Simulation summary

formula  symmetry  theory  result
LiAlCl4  P21/c  r2SCAN  m$_{h}$* (3° from a) 8.7 m0; effective hole mass parallel to b 11 m0; hole effective mass m$_{h}$* at 3° from the (001) normal 22 m0
monoclinic NpCeSr$_{2}$N$_{4}$  P2/m  r2SCAN  effective hole mass parallel to b 0.66 m0; hole effective mass m$_{h}$* at 9° from the (001) normal 2.0 m0; m$_{h}$* (9° from a) 4.9 m0
monoclinic RhSr$_{2}$SbO$_{6}$  P2$_{1}$/c  r2SCAN  effective hole mass parallel to b 1.9 m0; m$_{h}$* (10° from a) 2.0 m0; hole effective mass m$_{h}$* at 10° from the (001) normal 2.3 m0
monoclinic UPb$_{2}$K$_{2}$Se$_{6}$  C2/m  r²SCAN+rVV10  effective hole mass parallel to b 0.64 m0; m$_{h}$* (2° from a) 0.80 m0; hole effective mass m$_{h}$* at 2° from the (001) normal 11 m0
TlCoSbF6  P3  r²SCAN+U  m$_{h}$* (ab plane) 5.6 m0; m*$_{h}$,∥c 35 m0
monoclinic Ti$_{4}$OS$_{8}$Cl$_{6}$  C2/c  r²SCAN+rVV10  effective mass of holes at 15° to the bc-plane normal 3.5 m0; effective mass of holes at 15° to the c-axis 18 m0
CsTl2ZnCl5  I4/mcm  r²SCAN+rVV10  m$_{h}$* (ab plane) 0.94 m0; m*$_{h}$,∥c 12 m0
Y2V2O7  P-1  r²SCAN+U  m*$_{h}$ (∥ [10−1]) 3.1 m0; hole effective mass m$_{h}$* at 4° from [010] 8.0 m0; m*$_{h}$ (25° off [101]) 42 m0
triclinic C$_{15}$H$_{14}$BrCuN$_{3}$O$_{2}$  P-1  r²SCAN+rVV10  hole effective mass along a 3.4 m0
tetragonal AlAg$_{2}$GeS$_{4}$  I-4  r2SCAN  m$_{h}$* (ab plane) 2.3 m0; m*$_{h}$,∥c 1.6 m0
monoclinic IrClF$_{4}$  P2$_{1}$  r²SCAN+rVV10  m*$_{h}$ (∥ [101]) 1.5 m0; effective hole mass parallel to b 1.9 m0
orthorhombic AlZnON  Pca2$_{1}$  r2SCAN  hole effective mass along a 1.3 m0; m*$_{h}$,∥c 1.5 m0; effective hole mass parallel to b 42 m0